Computed values

HSE06 gives a slab cut parallel to the (101) plane of LaYAu4 (about 10 Å thick, with Ag for the outermost Au) a computed E_gap of 0.0 eV.